DFT results

Compound; Symmetry; Method; Remark; Result
rhombohedral GaRu4Ti3; No. 166; DFT (r2SCAN); -; "second-order elastic constant C11 368 GPa; second-order elastic constant C12 154 GPa; second-order elastic constant C13 169 GPa; second-order elastic constant C33 357 GPa; second-order elastic constant C44 113 GPa; second-order elastic constant C14 14.5 GPa"
rhombohedral Al2CaGeO6; No. 148; DFT (r2SCAN); -; second-order elastic constant C15 13.1 GPa
triclinic Cu2BaP2S6; No. 2; DFT (r2SCAN); -; "second-order elastic constant C44 19.6 GPa; second-order elastic constant C55 8.4 GPa; second-order elastic constant C66 25.5 GPa; second-order elastic constant C14 -4.0 GPa; second-order elastic constant C15 2.9 GPa; second-order elastic constant C16 -0.4 GPa"
orthorhombic W3V2Nb3; No. 71; DFT (r2SCAN); -; "second-order elastic constant C11 376 GPa; second-order elastic constant C12 148 GPa; second-order elastic constant C13 156 GPa; second-order elastic constant C22 345 GPa; second-order elastic constant C23 180 GPa; second-order elastic constant C33 338 GPa"
BaCa2P2; P-3m1; r2SCAN+rVV10; -; "second-order elastic constant C11 76.8 GPa; second-order elastic constant C12 34.4 GPa; second-order elastic constant C13 29.0 GPa; second-order elastic constant C33 58.9 GPa; second-order elastic constant C44 33.9 GPa; second-order elastic constant C14 -2.8 GPa"
BaCuZnP2; C2/m; DFT (r2SCAN); elastically unstable; "second-order elastic constant C11 109 GPa; second-order elastic constant C12 33.2 GPa; second-order elastic constant C13 30.8 GPa; second-order elastic constant C22 116 GPa; second-order elastic constant C23 30.0 GPa; second-order elastic constant C33 114 GPa"
monoclinic AuPt2Ge4; No. 12; DFT (r2SCAN); elastically unstable; second-order elastic constant C46 -0.4 GPa
Mg2NbIr3; Cmmm; DFT (r2SCAN); -; "second-order elastic constant C44 114 GPa; second-order elastic constant C55 114 GPa; second-order elastic constant C66 51.3 GPa"
monoclinic Ge2SeS; No. 11; r2SCAN+rVV10; -; "second-order elastic constant C11 39.9 GPa; second-order elastic constant C12 36.7 GPa; second-order elastic constant C13 9.1 GPa; second-order elastic constant C22 97.3 GPa; second-order elastic constant C23 14.1 GPa; second-order elastic constant C33 47.8 GPa"
rhombohedral RhScCa3O6; No. 167; DFT (r2SCAN); -; "second-order elastic constant C11 207 GPa; second-order elastic constant C12 93.5 GPa; second-order elastic constant C13 78.2 GPa; second-order elastic constant C33 297 GPa; second-order elastic constant C44 70.6 GPa; second-order elastic constant C14 15.8 GPa"
wolframite-type nickel(II) molybdate; -; r2SCAN+U; -; "second-order elastic constant C11 239 GPa; second-order elastic constant C12 122 GPa; second-order elastic constant C13 120 GPa; second-order elastic constant C22 246 GPa; second-order elastic constant C23 114 GPa; second-order elastic constant C33 316 GPa"
trigonal Al8YCa3; No. 156; DFT (r2SCAN); -; "second-order elastic constant C11 138 GPa; second-order elastic constant C12 32.3 GPa; second-order elastic constant C13 34.6 GPa; second-order elastic constant C33 114 GPa; second-order elastic constant C44 49.2 GPa; second-order elastic constant C14 0.1 GPa"